DFT results

[TASK on r2SCAN+rVV10 geometries] hexagonal MoS₂ (2H, P63/mmc) with 12.5% Ta occupancy of the Mo site (2.3×10²¹ Ta atoms/cm³), bulk layered crystal, periodic array of neutral dopants, at the undoped r2SCAN+rVV10 lattice, no spin-orbit coupling (remark: not checked against measurements): E_VBM − E_F of the pure host at equal hole concentration with a homogeneous compensating background charge = 0.735 eV
[LDA] Ca and Hf co-doped wurtzite AlN (4.17% and 4.17% of cation sites, respectively), stress-free, one quasi-random Al44Ca2Hf2N48 cell: longitudinal sound velocity v_33^D = 9.68 km/s
[r2SCAN + SOC + Boltzmann transport with a constant relaxation time] ReBe₂ [#194], r2SCAN structure (remark: the same calculation in r2SCAN missed its lab check on Hall coefficients for a constant mean free path): ordinary Hall coefficient R_0 at 295 K in a weak field parallel to a (negative for electron-like carriers) = 0.717 ×10⁻¹⁰ m³/C, low-field ordinary R_H (295 K, H ∥ c) = -2.33 ×10⁻¹⁰ m³/C, direction-averaged ordinary low-field Hall coefficient R_H at 295 K (negative for electrons) = -0.298 ×10⁻¹⁰ m³/C
[PBEsol on HSE06 geometries] AlN, Si_{Al}, charge 0, spin 1/2, about Cs symmetry, nucleus: Al with 4 N at 1.88 to 1.91 Å, 5.22 Å from the atom with the most spin, mean of 2 alike (remark: this charge is never the stable one; the isotropic part lacks core polarization): isotropic component of the aluminum-27 hyperfine interaction = 38.5 MHz, b(²⁷Al) = (A_∥ − A_iso)/2 = 0.73 MHz
[ωB97M-V//ωB97X-D3(BJ)] gaseous AlH2I, name: dihydridoiodoaluminium: I 5p character of the orbital vacated on vertical ionization = 88 %, H 1s character of the orbital vacated on vertical ionization = 11 %, r_rms (ionized orbital, vertical ionization) = 1.8 Å
[HSE06] Si, Siᵢ, charge +1, spin 1/2, about C3v symmetry, nucleus: Si with 5 Si at 2.35 to 2.52 Å, 2.52 Å from the atom with the most spin, mean of 3 alike (remark: this charge is never the stable one; the isotropic part lacks core polarization): eigenvalue of A(²⁹Si) closest to zero = -2.24 MHz, ²⁹Si principal hyperfine coupling constant (intermediate in magnitude) = -3.16 MHz, largest-magnitude principal value of the ²⁹Si hyperfine tensor = -4.65 MHz
[r2SCAN+rVV10] w-AlN:Lu with Lu at 41.7% of cation sites, stress-free, one quasi-random Al28Lu20N48 cell: basal-plane static dielectric constant at fixed strain = 9.59, static dielectric constant along c at fixed strain = 12.52
[ωB97X-D3(BJ)] gaseous Mo(iPrCp)2⁻, doublet, anion of: bis(isopropylcyclopentadienyl)molybdenum: length of the shortest bond between central Mo and ligand C = 2.247 Å, center-to-ligand d_max(Mo–C) = 2.253 Å, iPrCp-Mo-iPrCp angle = 177 degrees
[transition-state theory with Eckart tunneling on PBE0-D3(BJ)//ωB97X-D3(BJ)] gas-phase reaction Si(CH3)2(N(CH3)2)2 + SiH(OSiH3)3 → Si(CH3)2(N(CH3)2)(Si(OSiH3)3) + HN(CH3)2, second reactant: a molecular model of a hydride; surface modeled: silica (remark: not checked against measurements): log10 rate constant (cm3 molecule-1 s-1, 100 °C, high-P limit) = -41.3, log10 rate constant (cm3 molecule-1 s-1, 200 °C, high-P limit) = -36.0, log10 rate constant (cm3 molecule-1 s-1, 300 °C, high-P limit) = -32.5, log10 rate constant (cm3 molecule-1 s-1, 400 °C, high-P limit) = -30.0
[HSE06 (relaxed in HSE06)] an O vacancy holding two H in amorphous In-Ga-Zn oxide (In:Ga:Zn = 2:1:1), 8 sampled sites that can trap electrons, Fermi level at the conduction band minimum (remark: a learned potential made the glass; not checked against measurements): percentage of sites whose stable charge state is +2 = 100 %
[HSE06 + Boltzmann transport with a constant mean free path] TiCu₂P [#141], r2SCAN structure (remark: the same calculation in r2SCAN missed its lab check; the mean Hall coefficient's sign depends on the scattering that is assumed): ordinary Hall coefficient R_0 at 295 K in a weak field parallel to a (negative for electron-like carriers) = -0.275 ×10⁻¹⁰ m³/C, low-field ordinary R_H (295 K, H ∥ c) = -3.19 ×10⁻¹⁰ m³/C, direction-averaged ordinary low-field Hall coefficient R_H at 295 K (negative for electrons) = -1.25 ×10⁻¹⁰ m³/C
[r2SCAN-D4/SMD//B3LYP-D4 with no outer waters] [Ru(H₂PO₄)(H₂O)₅]²⁺ + H₂PO₄⁻ = [Ru(H₂PO₄)₂(H₂O)₄]⁺ + H₂O (aqueous), ligand, in any protonation state: phosphate (remark: the same calculation in ωB97M-V/SMD missed its lab check; the method's mean absolute error on like measurements is 8.8 log units): binding constant expressed as log10 K at 25 °C = 12.4